First-principles data

Calculations on an adsorbed chlorine atom on freestanding single-layer MoS2 (2H phase) under a biaxial tensile strain of 4% with HSE06 (remark: such values missed their lab check) yield a transition level above valence band (+1/0) of 0.44 eV, a transition level below conduction band (+1/0) of 0.85 eV and a transition level relative to the vacuum level (+1/0) of -5.71 eV.

Calculations on an ordered monolayer of the carboxylic acid C7H6O2 (R-COOH → RCOO* + ½ H2, R = phenyl) on clean β-Mo2N (001) surface (Γ = 3.69 molecules nm⁻², 2/cell) with rev-vdW-DF2 (remark: not checked against measurements; r2SCAN+rVV10's magnetism here may be an artefact; the uncoated surface has a lower, rebuilt form) yield a reaction energy per molecule (from the uncoated surface and the gas, negative if favourable) of -2.73 eV and a reaction energy per area (from the uncoated surface and the gas, negative if favourable) of -10.1 eV/nm².

With optB88-vdW//rev-vdW-DF2, we obtain for AlBrCl* → AlCl* + Br* over the clean Al-terminated D023-ZrAl3(110) surface (remark: this method puts whole depositions too far uphill) a reaction energy (each species adsorbed separately) of 0.08 eV.

Calculations on chd adsorbed on Ir(111) precovered with 6.8 Cl per nm² (1.03 nm² cell, chd: 1,3-cyclohexadiene) with rev-vdW-DF2 yield a shortest bond from adsorbate C to surface Ir of 2.14 Å and a longest C-C bond length within the adsorbate of 1.53 Å.

With transition-state theory with Eckart tunneling on CCSD(T)//ωB97X-D3(BJ), we obtain for the gas-phase reaction BI(CH3)2 + HI → BI2CH3 + CH4 (remark: the same calculation in ωB97M-V missed its lab check on rates; its basis overbinds saddles with such heavy atoms, so the barrier is probably too low) a log10 of the rate constant in cm³ molecule⁻¹ s⁻¹ (100 °C, high-pressure limit) of -27.0, a log10 of the rate constant in cm³ molecule⁻¹ s⁻¹ (200 °C, high-pressure limit) of -24.2, a log10 of the rate constant in cm³ molecule⁻¹ s⁻¹ (300 °C, high-pressure limit) of -22.3 and a log10 of the rate constant in cm³ molecule⁻¹ s⁻¹ (400 °C, high-pressure limit) of -21.0.

With HSE06, we obtain for the N-Si pair (N(O)–Si(Zr)) in monoclinic zirconia (space group P21/c, No. 14) (charge 0, spin 1/2, on the O site with 4 Zr at a mean 2.21 Å, about C1 symmetry, nucleus: Zr with 6 O at 2.03 to 2.26 Å and 1 N at 2.46 Å, 2.46 Å from the atom with the most spin) (remark: this charge is never the stable one) a quadrupole coupling eQVzz/h of ⁹¹Zr of 39.1 MHz, a field-gradient asymmetry η of 0.67, a net spin on the atom (in its Voronoi cell) of 0.003 electrons, a net p spin on the atom (in its PAW sphere) of 0.001 electrons and a net d spin on the atom (in its PAW sphere) of -0.002 electrons.

Calculations on the reaction O-H* + SiH3(NiPr2) → O-SiH3* + HNiPr2 (first ligand exchange) on GaAs(110), with one OH on each top Ga and one H on each top As (1.35 nm² cell) with HSE06-D3(BJ)//r²SCAN+rVV10 (remark: r2SCAN+rVV10 missed its lab check on barriers) yield an activation barrier (from the adsorbed state) of 0.71 eV, a transition-state energy (relative to the separated reactants) of 0.00 eV, a reverse barrier (from the adsorbed products) of 1.39 eV and an overall barrier (largest rise from any state to a later one, desorption included) of 0.71 eV.

With r²SCAN on HSE06 geometries, we obtain for the Mn-vacancy pair (Mn(Ga)–V(Ga)) in wurtzite gallium nitride (space group P63mc, No. 186) (charge -2, spin 3/2, about Cs symmetry, nucleus: Mn with 4 N at 1.72 to 1.99 Å, part of the defect and with the most spin) (remark: not checked against measurements; may be spin-contaminated) a quadrupole coupling eQVzz/h of ⁵⁵Mn of 61.9 MHz.

With r²SCAN+rVV10 on r²SCAN geometries, we obtain for one impact of a neutral 25 eV Ar atom on clean (100) surface of silicon with buckled dimers in a p(2×2) arrangement (incident at 75° from the normal, on a line that passes 0.90 Å from Si at the top and 1.96 Å from Si 0.7 Å below the top, slab at 0 K, at the moment of the greatest force on the projectile) (remark: not checked against measurements; one trajectory, not a mean) a potential energy (relative to the slab at rest and the projectile far away) of 4.40 eV.

With ωB97M-V/SMD//B3LYP-D4 with 12 explicit outer waters, we obtain for the conversion of aqueous [Hf(C6H4O2)(H2O)6]²⁺ to [Hf(C6H4O2)(OH)(H2O)4]⁺ and H⁺ accompanied by loss of one H2O (ligand, in any protonation state: catecholate) (remark: this method missed its lab check; the method's mean absolute error on like measurements is 1.6 log units) a pKa at 25 °C of 2.3 and a standard Gibbs energy of reaction at 25 °C of 13.0 kJ/mol.

With rev-vdW-DF2, we obtain for AlH(CH3)2I* → AlH(CH3)2* + I*, Al/Cu-terminated η2-CuAl(001), axes b < c < a (remark: this method puts whole depositions too far uphill) a reaction energy (each species adsorbed separately) of -0.24 eV.

Calculations on an O atom (bonded to 3 Ga and 1 Zn; 3.09 Å from the defect) at interstitial H (charge -1; as a hydroxyl; nearest metals Ga at 2.4 Å, Ga at 2.6 Å, Ga at 2.8 Å, Ga at 2.9 Å and Ga at 3.1 Å) in amorphous Ga-Zn oxide (Ga:Zn = 2:1) with HSE06 on r²SCAN geometries (remark: such values missed their lab check; a learned potential made the glass; metals trap two of the electrons) yield a quadrupole coupling C_Q of ¹⁷O of 3.93 MHz.

With DD-r²SCAN + one-dimensional multiphonon theory with HSE06 coupling, we obtain for substitutional Ta on the In site (Ta(In)) in zinc-blende indium phosphide (space group F-43m, No. 216) (M_tot = 1 μ_B at q = +1, M_tot = 2 μ_B at q = 0) (remark: other routes probably dominate; depends on where the coupling is taken; such values missed their lab check badly, and real capture can be far faster) a direct multiphonon capture cross-section at 300 K (electron capture at charge +1) of 1.5e-22 cm².

With rev-vdW-DF2, we obtain for the reaction Ru(acac)2(CO)2* + H* → Ru(acac)(CO)2* + Hacac* on Al-terminated RuAl(100) (Hacac: acetylacetone (enol), acac: acetylacetonate) (remark: this method missed its lab check; the barrier may be too low, as DFT didn't follow the whole path; the barrier may be far too high, as the path may not begin at the reactant's lowest pose; only an estimate, as no saddle converged) an activation barrier from the separately adsorbed reactants of 1.66 eV.

Calculations on RuCp2 adsorbed on Ru(0001) precovered with 3.8 NH per nm² (1.59 nm² surface supercell) with RPBE//rev-vdW-DF2 (remark: the same calculation in rev-vdW-DF2 missed its lab check on clean surfaces) yield an adsorption energy (negative if bound) of 0.16 eV.

With PBEsol on HSE06 geometries, we obtain for the Al-F pair (Al(Si)–F(O)) in zircon (ZrSiO4) (charge -1, spin 1/2, about Cs symmetry, nucleus: Si with 4 O at 1.61 to 1.63 Å, 3.67 Å from the atom with the most spin, mean of 2 alike) a net spin on the atom (in its Voronoi cell) of 0.005 electrons.

With HSE06 ΔSCF on r²SCAN+rVV10 geometries, we obtain for an N atom (in C2H7NSi; bonded to 2 C and Si; accepting an H bond from O) of the adsorbed product of the step O-H* + O-SiH(NMe2)2* → (O)2SiH(NMe2)* + HNMe2 (earlier: SiH(NMe2)3 binds at O-H and loses NMe2 as HNMe2) on (0001)-oriented α-Al2O3 with its surface hydroxylated to 15.3 bridging OH per nm² (adsorbate coverage of 0.73 per nm²) (remark: not checked against measurements; the product may have lower forms) a core-level N 1s binding-energy shift (relative to N bonded to 2 C and Si in gaseous SiH(NMe2)3) of -1.30 eV.

With PBEsol (partly with r²SCAN force constants) + T-matrix and Boltzmann transport, we obtain for substitutional Ir on the Al site (Ir(Al)) in wurtzite aluminum nitride (space group P63mc, No. 186) (defect conc. 1E20/cm3, q = -1, 3 unpaired e⁻, excl. free-carrier scattering) (remark: the same calculation in r2SCAN missed its lab check on dopants that give free carriers; leaves out scattering by the defect's spin or reorientation) a mean phonon-defect scattering rate from the mass change alone (2 THz) of 11 ns⁻¹, a mean phonon-defect scattering rate from the mass change alone (3 THz) of 250 ns⁻¹, a mean phonon-defect scattering rate from the mass change alone (4 THz) of 390 ns⁻¹, a mean phonon-defect scattering rate from the mass change alone (6 THz) of 70 ns⁻¹, a mean phonon-defect scattering rate from the mass change alone (8 THz) of 65 ns⁻¹ and a mean phonon-defect scattering rate from the mass change alone (12 THz) of 73 ns⁻¹.

Calculations on the band of the Si-O stretch of O bonded to Hf and Si (mixed with the C-C stretch of CH3 bonded to C; the higher in wavenumber of 2 such; 2 modes per cell) at the reacting site after the step O-H* + (O)2Hf(NEtMe)2* → (O)3Hf(NEtMe)* + HNEtMe (earlier: Hf(NEtMe)4 binds at O-H and loses NEtMe as HNEtMe, then the grafted group loses NEtMe as HNEtMe to another O-H) on amorphous SiO2 with 4.1 OH per nm² (1.5 nm² cell) with PBEsol (remark: one small patch, and a learned potential made the glass; the product may have lower forms) yield a mean length of the stretching bonds of 1.609 Å.

With HSE06 on r²SCAN+rVV10 geometries, we obtain for layered hexagonal AlN alloyed with Ca and Ti (8.33% and 8.33% of the cation sublattice, respectively), flat layers imposed (epitaxial constraint: wurtzite-phase (0001), biaxial strain +2%, single quasirandom configuration, Al40Ca4Ti4N48) (remark: not checked against measurements) a highest filled level relative to the wurtzite film's (aligned at the anions) of 0.79 eV and a lowest empty level relative to the wurtzite film's (aligned at the anions) of 0.00 eV.

With collision-limit rate theory on ωB97M-V//ωB97X-D3(BJ), we obtain for the protonolysis reaction HfF4 + HN(CH3)2 → Hf(N(CH3)2)F3 + HF in the gas phase (remark: this method missed its lab check on rates; no saddle was found, and the real rate may be far lower; the pair may be trapped as a complex; a second search found a slower path, over a saddle) a log10 of an upper bound on the rate constant in cm³ molecule⁻¹ s⁻¹ (100 °C, high-pressure limit) of -24.0, a log10 of an upper bound on the rate constant in cm³ molecule⁻¹ s⁻¹ (200 °C, high-pressure limit) of -20.9, a log10 of an upper bound on the rate constant in cm³ molecule⁻¹ s⁻¹ (300 °C, high-pressure limit) of -18.9 and a log10 of an upper bound on the rate constant in cm³ molecule⁻¹ s⁻¹ (400 °C, high-pressure limit) of -17.5.

Calculations on the etch step (*C)3Si• + CF4(g) → (*C)3SiF + CF3(g) (the dangling bond taking F from CF4) on (0001) face of 4H-SiC with one hydrogen atom bonded to every surface silicon atom (0.98 nm² supercell) with transition-state theory on r²SCAN+rVV10 (remark: this method missed its lab check on barriers; on the hexagonally stacked one of this polytype's two terraces; semilocal DFT tends to lower or remove radicals' barriers) yield a log10 of the rate of crossing the barrier in s⁻¹ (from the gas at 1 Torr, per free site, 25 °C) of -13.0, a log10 of the rate of crossing the barrier in s⁻¹ (from the gas at 1 Torr, per free site, 250 °C) of -6.0, a log10 of the rate of crossing the barrier in s⁻¹ (from the gas at 1 Torr, per free site, 600 °C) of -2.0 and a log10 of the rate constant of crossing the barrier in s⁻¹ (from the adsorbed state, 25 °C) of -5.0.

With r²SCAN+rVV10//rev-vdW-DF2, we obtain for the reaction WBr5(g) + 5/4 N2H4(g) → W(s) + 5/4 N2(g) + 5 HBr(g) (remark: this method missed its lab check, putting depositions too far uphill) an electronic reaction energy of 0.92 eV, a reaction free energy with each gas at 1 bar (200 °C) of -2.28 eV, a reaction free energy with each gas at 1 bar (300 °C) of -2.81 eV and a reaction free energy with each gas at 1 bar (400 °C) of -3.34 eV.

Calculations on the Si-H pair (Si(Ge)–H(i)) in tetragonal germanium dioxide (charge +1, Cs symmetry, local vibrational mode: the highest of 4, mainly a stretch of O-H) with RPBE at r²SCAN's lattice (remark: rough, as the stretch pulls hard on its neighbours) yield a harmonic wavenumber of 3171 cm-1.

Calculations on a C atom (bonded to 2 H and 2 F) of intact adsorbed CH2F2 on HfO2 (amorphous, 6.7 surface OH per nm²) (adsorbate coverage of 0.84 per nm²) with PBEsol ΔSCF on r²SCAN+rVV10 geometries (remark: not checked against measurements; one small patch, and a learned potential made the glass; less sure, as electrons probably drifted into a level that the hole pulls down) yield a core-level C 1s binding-energy shift (relative to C bonded to 2 H and 2 F in gaseous CH2F2) of -1.58 eV.

With HSE06, we obtain for Sn on Ga's site next to interstitial O in β-Ga2O3 (space group C2/m) (charge 0, spin 1/2, on the Ga site with 6 O at a mean 2.00 Å, about C1 symmetry) (remark: this charge is never the stable one) a net spin on all the Ga atoms of -0.02 electrons, a net spin on all the O atoms of 1.03 electrons and a net spin on all the Sn atoms of -0.01 electrons.

With r²SCAN with semicore states, we obtain for an O atom (bonded to 3 In at 2.06 to 2.14 Å) in amorphous InGaZnO_x (In/Ga/Zn molar ratio 4/1/1) (defect-free quenched configuration #6) (remark: such values missed their lab check; a learned potential made the glass) a quadrupole coupling C_Q of ¹⁷O of 4.05 MHz.

Calculations on the HfH(CH3O)3 + AlH3 → HfH2(CH3O)2 + AlH2(CH3O) ligand-exchange transition state in the gas phase (singlet pathway) with ωB97X-D3(BJ) yield a Hf-O distance (breaking bond) of 1.97 Å, a Hf-O Mayer bond order (breaking bond) of 0.84, a Al-H distance (breaking bond) of 2.07 Å, a Al-H Mayer bond order (breaking bond) of 0.22, a Hf-H distance (forming bond) of 1.90 Å and a Hf-H Mayer bond order (forming bond) of 0.75.

Calculations on the aqueous reaction of water with the SiO2 model cluster Si(OH)F2-OSiH3 that breaks the Si–O bond (associative pathway in pure water, 2 extra explicit H2O) with B3LYP-D4/C-PCM (remark: this method missed its lab check) yield a Gibbs energy rise at 25 °C (between the two points that set ωB97M-V's barrier) of 57.7 kJ/mol.

Calculations on one Co atom adsorbed on the Ag(111) slab with an applied equibiaxial tensile strain of 3% with transition-state theory on RPBE with r²SCAN+rVV10's prefactor (remark: not checked against measurements; only a scale, as the barrier is under 3 kT) yield a rate per path of hopping in the easiest direction (25 °C) of 5.4e+11 s⁻¹, a rate per path of hopping in the easiest direction (100 °C) of 7.2e+11 s⁻¹, a rate per path of hopping in the easiest direction (250 °C) of 1e+12 s⁻¹ and a rate per path of hopping in the easiest direction (400 °C) of 1.2e+12 s⁻¹.

Calculations on atomic H adsorbed on Ru/Si-terminated CsCl-type RuSi(110) precovered with 16.5 Ru per nm² (0.97 nm² surface supercell) with rev-vdW-DF2 (remark: the program warned about an electronic state) yield a shortest bond from adsorbate H to surface Ru of 1.84 Å.

Calculations on F on O's site next to F on O's site in cubic Y2O3 (space group Ia-3) (charge +1, spin 1/2, about C1 symmetry, nucleus: O with 4 Y at 2.19 to 2.33 Å, 2.19 Å from the atom with the most spin) with r²SCAN on HSE06 geometries (remark: this charge is never the stable one; in a test radical the isotropic part was over 25% off the all-electron value) yield an isotropic ¹⁷O hyperfine coupling a of -15.6 MHz and an axial ¹⁷O hyperfine coupling b (A∥ = a + 2b) of -2.56 MHz.